When hcp Cu ((0001) biaxial strain, ε = -0.8%) is calculated with DFT-PBE, the DOS within ~0.2 eV of EF is 0.336 states/eV per atom, the mean Fermi speed is 9.865 10⁵ m/s, the total energy per atom referenced to zero strain is 1.477 meV atom⁻¹ and the average in-plane normal stress (+ tensile, − compressive) is -2.286 GPa.

We ran PBE0@PBE on ordered Mg0.5Cd0.25Zn0.25O (space group P4mm) (uniaxial [110] strain of -0.8%) and found that its calculated direct gap Eg,dir is 4.337 eV.